- bare GeO2(110) in the rutile structure, ordered monolayer of the phosphonic acid C4H11O3P (R-PO(OH)2 → RPO3H* + H*, R = butyl, H* on a surface anion), 3.74 molecules/nm², 2 per cell: rev-vdW-DF2 (remark: this kind of calculation missed its lab check; sensitive to the slab's thickness; such tilts were far too large; a proton has passed between the heads, so the equation gives their average form) mean θ_tilt (tail axis to surface normal) 33.5 degrees
- pristine (110) face of RuAl, ordered monolayer of the phosphonic acid C11H25O4P (R-PO(OH)2 → RPO3H* + ½ H2, R = 11-hydroxyundecyl), 3.19 molecules/nm², 2 per cell: rev-vdW-DF2 (remark: this kind of calculation missed its lab check; r2SCAN+rVV10's magnetism here may be an artefact; such tilts were far too large) mean θ_tilt (tail axis to surface normal) 58 degrees
- bare anatase TiO2(101), ordered monolayer of the carboxylic acid C7H5F9O2 (R-COOH → RCOO* + H*, R = 1H,1H,2H,2H-perfluorohexyl, H* on a surface anion), 3.45 molecules per nm², 2 per cell: rev-vdW-DF2 (remark: this kind of calculation missed its lab check; such tilts were far too large) mean θ_tilt (tail axis to surface normal) 34.5 degrees